{"formula": "orthorhombic CaZrO3", "xc": "HSE06", "net magnetization [μB/atom]": 0.00}
{"formula": "Li2IrSi3", "sg": "P6_3/mmc", "xc": "PBE", "net magnetization [μB/atom]": 0.00}
{"formula": "Cr3Si-type Nb3Al", "xc": "r²SCAN", "net magnetization [μB/atom]": 0.00}
{"formula": "CaBrCl", "sg": "Pnma", "xc": "r2SCAN+rVV10", "net magnetization [μB/atom]": 0.00}
{"formula": "CsMgScF6", "sg": "F-43m", "xc": "r²SCAN", "net magnetization [μB/atom]": 0.00}
{"formula": "LaAlGe", "sg": "I4_1md", "xc": "r²SCAN", "net magnetization [μB/atom]": 0.00}
{"formula": "Hf3Te2S2Br4", "sg": "P2/m", "xc": "r²SCAN", "net magnetization [μB/atom]": 0.00}
{"formula": "Ga4AlN5", "sg": "I-4", "xc": "r2SCANh", "net magnetization [μB/atom]": 0.00}